Calculated properties

| formula | theory | N–N distance of the broken bond in the product [Å] | N–N Mayer bond order in the product (cleaved bond) | Nb-N distance of the shorter new bond in the product [Å] | Mayer bond order, Nb–N (shorter new bond, product) | Nb-N bond distance in the product (longer new bond) [Å] | Nb-N Mayer bond order of the longer new bond in the product |
|---|---|---|---|---|---|---|---|
| gas-phase oxidative addition NbHCp2 + N2H4 → NbH(NH2)2Cp2 | ωB97X-D3(BJ) | 2.60 | 0.00 | 2.05 | 1.13 | 2.15 | 0.96 |